{"formula": "the reaction NHNH* → 2 NH* on Cu(111)", "xc": "rev-vdW-DF2", "N-N distance in the transition state (breaking bond) [Å]": 1.88, "magnitude of the transition state's imaginary frequency (rigid slab) [cm-1]": 482, "net Bader charge on the adsorbate in the transition state [e]": -1.00, "zero-point correction to the forward barrier [eV]": -0.07}
{"formula": "surface reaction NH2NH_ads → NH2_ads + NH_ads over Mo(321)", "xc": "rev-vdW-DF2", "N-N distance in the transition state (breaking bond) [Å]": 1.89, "magnitude of the transition state's imaginary frequency (rigid slab) [cm-1]": 544, "net Bader charge on the adsorbate in the transition state [e]": -0.81, "zero-point correction to the forward barrier [eV]": -0.12}
{"formula": "surface reaction NH2NH_ads → NH2_ads + NH_ads over Rh(111)", "xc": "rev-vdW-DF2", "N-N distance in the transition state (breaking bond) [Å]": 2.02, "magnitude of the transition state's imaginary frequency (rigid slab) [cm-1]": 411, "net Bader charge on the adsorbate in the transition state [e]": -0.44, "zero-point correction to the forward barrier [eV]": -0.13}
{"formula": "the reaction NH2N* → NH2* + N* on Ru(10-15)", "xc": "rev-vdW-DF2", "N-N distance in the transition state (breaking bond) [Å]": 1.78, "magnitude of the transition state's imaginary frequency (rigid slab) [cm-1]": 456, "net Bader charge on the adsorbate in the transition state [e]": -0.78, "zero-point correction to the forward barrier [eV]": -0.06}